First-principles data

[r²SCAN] inverse spinel nickel indium sulfide(110) in Imma, outermost layer half a plane of In, subsurface S: energy of the lowest unoccupied surface state below the CBM = 0.81 eV, direction-averaged surface stress (tensile positive) = 1.6 N/m
[r²SCAN] chalcopyrite cadmium silicon arsenide(001) in I-42d, outermost layer half a plane of As, subsurface CdSi: energy of the lowest unoccupied surface state below the CBM = 0.12 eV, direction-averaged surface stress (tensile positive) = 1.2 N/m
[r²SCAN] CaAg2ZrF8(100) in I-4, outermost layer F, subsurface F and 2 F: energy of the lowest unoccupied surface state below the CBM = 0.21 eV, direction-averaged surface stress (tensile positive) = 0.0 N/m
[r²SCAN] Ca2MgO3(21-32) in P-3m1, outermost layer Ca2MgO3, subsurface Ca2MgO3: energy of the lowest unoccupied surface state below the CBM = 1.09 eV, direction-averaged surface stress (tensile positive) = 1.2 N/m
[r²SCAN] BaSr3O4 in Pm-3m, (110) surface, ending in half a plane of Sr2O2 over BaSrO2: energy of the lowest unoccupied surface state below the CBM = 0.64 eV, direction-averaged surface stress (tensile positive) = 1.0 N/m
[r2SCAN+rVV10] SeO2 in P42/mbc, (110) surface, ending in half a plane of O over Se: energy of the lowest unoccupied surface state below the CBM = 0.97 eV, direction-averaged surface stress (tensile positive) = 0.5 N/m
[r2SCAN+U] Rb3CrF7 in P4/mbm, (100) surface, ending in Rb over F: energy of the lowest unoccupied surface state below the CBM = 0.10 eV, direction-averaged surface stress (tensile positive) = 0.2 N/m
[r²SCAN] Ba3Al2N4 in Pnna, (001) surface, ending in 3 Ba over 2 N (remark: The ionisation energy lies outside the usual range, so it may be wrong): energy of the lowest unoccupied surface state below the CBM = 1.50 eV, direction-averaged surface stress (tensile positive) = 1.5 N/m
[r²SCAN] ZnBe2S3(010) in Fdd2, outermost layer ZnBeS2, subsurface S: energy of the lowest unoccupied surface state below the CBM = 0.12 eV, direction-averaged surface stress (tensile positive) = 0.2 N/m